First-principles data

wurtzite GaN [P6₃mc], Al_Ga-Li_Ga associate, charge 0, spin 1, about C1 symmetry, nucleus: Ga with 4 N at 1.92 to 1.96 Å, 1.96 Å from the atom with the most spin by HSE06 hybrid DFT (remark: the isotropic part lacks core polarization) => smallest-magnitude principal value of the ⁶⁹Ga hyperfine tensor -44.5 MHz, ⁶⁹Ga principal hyperfine coupling constant (second largest in magnitude) -47.5 MHz, largest-magnitude principal value of the ⁶⁹Ga hyperfine tensor -48.5 MHz
β-Ga₂O₃, Be_Ga-V_Ga associate, charge -1, spin 1/2, on the Ga site with 4 O at a mean 1.84 Å and the Ga site with 6 O at a mean 2.00 Å, about C1 symmetry, nucleus: Ga with 6 O at 1.89 to 2.20 Å, 2.2 Å from the atom with the most spin by HSE06 hybrid DFT (remark: this charge is never the stable one; the ground state is unsure; the isotropic part lacks core polarization) => smallest-magnitude principal value of the ⁶⁹Ga hyperfine tensor -15.9 MHz, ⁶⁹Ga principal hyperfine coupling constant (second largest in magnitude) -19.7 MHz, largest-magnitude principal value of the ⁶⁹Ga hyperfine tensor -19.9 MHz
H₃PO₄ attack on a WO₂(OH)-OWO₂OH cluster representing WO₃ with W–O bond rupture in aqueous medium, 1 further explicit water, 1 mol/L etchant, metal-first pathway (the new group binds the metal first) by ωB97M-V/SMD//B3LYP-D4 (remark: this method missed its lab check; includes the metal's uptake of water; the metal may hold too few waters; forms with a further bridge, which can be much lower, were left out) => product complex (PC) electronic energy relative to infinitely separated reactants -68.5 kJ mol⁻¹
product complex of the gas-phase ligand exchange Ti(N(CH3)2)2Cl2 + SiH2Cl2 → Ti(N(CH3)2)Cl3 + SiH2ClN(CH3)2, total electron spin 0 by ωB97X-D3(BJ) => S − ΣS(free reactants) at 298 K, 1 bar -203.8 J/(mol K), net Hirshfeld charge on the first reactant moiety 0.10 e
a-GaZnO (Ga:Zn = 5:1), O atom (bonded to 2 Ga and 2 Zn; 2.44 Å from the defect) at an O vacancy holding two H (charge 0; as two H on metals; the missing O was bonded to 3 Ga; nearest metals Ga at 1.8 Å, Ga at 2.1 Å, Ga at 2.2 Å, Ga at 3.1 Å and Zn at 3.4 Å) by HSE06 on r²SCAN geometries (remark: such values missed their lab check; a learned potential made the glass) => ¹⁷O quadrupole coupling constant (C_Q) 4.34 MHz
adsorbate-free Ir (111) facet, I atom (bonded to Ti, and to Ir of the surface) of intact adsorbed TiI4, coverage = 0.98/nm2 by r²SCAN+rVV10 (remark: partly dissociated, with a bond stretched by over 18%; at best metastable, as a reacted form is lower) => d_I-Ti 2.75 angstrom, I–Ir bond length to the surface 2.76 angstrom, height above the topmost non-hydrogen atom of the adsorbate-free surface 2.8 angstrom
α-cristobalite SiO₂(101) surface with 4.9 single silanol groups per nm², N atom (in C9H17HfN2O3; bonded to 2 C and Hf; accepting an H bond from O; one of 2 alike) of the adsorbed product of the step O-Hf(C5H5)(NMe2)2* + O3 → O-Hf(C5H5)(NMe2)(NMeCH2-OOOH)* (earlier: HfCp(NMe2)3 binds at O-H and loses NMe2 as HNMe2), coverage = 0.61/nm2 by HSE06 ΔSCF on r²SCAN+rVV10 geometries (remark: not checked against measurements; the product may have lower forms) => N 1s CLS referenced to N bonded to 2 C and Hf in free CpHf(NMe2)3, average of 3 like atoms 0.85 eV
baddeleyite (ZrO₂), Ge_Zr-Ge_Zr associate, charge -1, spin 1/2, about C1 symmetry, nucleus: O with 1 Ge at 1.83 Å and 2 Zr at 2.11 to 2.18 Å, 1.83 Å from the atom with the most spin by HSE06 hybrid DFT (remark: this charge is never the stable one) => ¹⁷O A_iso -51.5 MHz, anisotropic part b of the ¹⁷O hyperfine interaction (A∥ = a_iso + 2b) -11.3 MHz, eQV_zz/h at the ¹⁷O nucleus -4.83 MHz, EFG asymmetry parameter η 0.32, Voronoi spin population of the atom 0.068 electrons, Ns↑ − Ns↓ in the atom's PAW sphere 0.006 electrons
the first intermediate in the aqueous cleavage of the Si-N bond of Si(NH2)2-NH in the ring Si(NH2)2NH(SiH2NH)3 (a cluster model of silicon nitride) by F⁻, 3 further explicit waters, etchant at 1 mol/L, associative path; at this point: adduct by ωB97M-V/SMD//B3LYP-D4 => Wiberg bond index of the Si–N bond to the leaving group 0.74, IAO charge on the central Si atom 1.72 e, IAO partial charge of the leaving nitrogen atom -1.18 e, bond order (Wiberg) of the new Si–F linkage 0.26
Br/Ge(100) at a coverage of 1.6 nm⁻² (substrate initially bare with p(2×2) buckled dimers), recoil ejection of GeBr from the surface, 6.775 eV of recoil energy imparted along the outward normal to the entire GeBr moiety, attached via 3 Ge–Ge bonds with its Ge lying 2.18 Å beneath the topmost atom, 1.28 nm² simulation cell, 0 K, single run by r²SCAN molecular dynamics => height gain of the GeBr after 214.81 fs 3.54 angstrom, height gain of the GeBr after 286.25 fs 4.04 angstrom
C adatom on free-standing monolayer 2H-MoSe₂ by dielectric-dependent range-separated hybrid r²SCAN (remark: the same atoms are lower as another defect; a charge is only barely stable; such values missed their lab check) => (2+/+) thermodynamic transition level above the valence band edge 0.12 eV, (2+/+) thermodynamic transition level below the conduction band edge 2.32 eV, defect level ε(+2/+1) with respect to the vacuum level -5.87 eV
diamond cubic Si, Au_Si-Sb_Si associate, lowest-energy configuration for each charge state by HSE06 hybrid DFT (remark: the spin is unsure) => CTL (0/-1) referenced to the valence band edge, cell volume changed hydrostatically by -1.5% 0.796 eV, CTL (0/-1) referenced to the valence band edge, cell volume changed hydrostatically by +1.5% 0.781 eV, (0/-1) transition level above the valence band maximum under -2% biaxial (001) in-plane strain, for the lowest-energy orientation 0.788 eV, (0/-1) transition level above the valence band maximum under +2% biaxial (001) in-plane strain, for the lowest-energy orientation 0.753 eV, ε(0/-1) − E_VBM for the lowest-energy orientation under [110] uniaxial stress at -1% strain 0.770 eV, ε(0/-1) − E_VBM for the lowest-energy orientation under [110] uniaxial stress at +1% strain 0.779 eV